Computed values

Y₂Cu₂SnSi (space group No. 187) by r²SCAN -> atomic volume 20 A^3/atom
ThGeO4 (space group I41/amd) by r²SCAN -> CBM effective mass 0.55 mₑ
AgHg₄F₁₀ (space group No. 12) by r²SCAN -> average Bader charge of Ag 1.30 e, average Bader charge of Hg 1.38 e, average Bader charge of F -0.68 e
Ca₂LaN (space group No. 129) by r2SCAN+rVV10 -> mass density 3.35 g/cm^3